Calculated properties

Formula & Space group & Case & Method & Remark & Highest power factor over relaxation time (300 K) [×10¹⁰ W/(m K² s)] & Highest power factor over relaxation time (600 K) [×10¹⁰ W/(m K² s)] & Highest power factor over relaxation time (900 K) [×10¹⁰ W/(m K² s)] \\
\hline
half-Heusler LiInGe & - & free holes & r2SCAN + spin-orbit coupling & The undoped crystal's own electrons and holes change the coefficient by 10 μV/K or more up to 10¹⁸ per cm³ at 300 K, up to 10¹⁹ at 600 K and up to 10²⁰ at 900 K, and the second set's often at heavier doping and lower temperature too. Those values, of which some even have their sign reversed, hang on the gap, and on giving electrons and holes the same relaxation time. r2SCAN can close a real gap & 8.5 & 28 & 52 \\
Sr2As6O11 & P1, #1 & n-type conduction & HSE06 + spin-orbit coupling & - & 7.3 & 12 & 14 \\